Simulation summary

Task: estimate the GAM result for CrMo₂N₄Nb in P3m1, No. 156.
Answer: density of states within about 0.4 eV of the Fermi level 0.558 states/eV per atom

Task: estimate the SG4 result for ZrV2N in P4/nmm.
Answer: density of states within about 0.4 eV of the Fermi level 0.828 states/eV per atom

Task: estimate the DFT-HSE06 result for Mg substituting for Zn in Ni₄UZn in F4̄3m, No. 216 (sublattice concentration 1/4).
Answer: density of states within about 0.4 eV of the Fermi level 0.693 states/eV per atom

Task: estimate the vdW-DF-C09 result for Pb substituting for Ag (site 3 of 4) in Ag₄Au₅In₆ in Cm, No. 8 (sublattice concentration 1/12).
Answer: density of states within about 0.4 eV of the Fermi level 0.346 states/eV per atom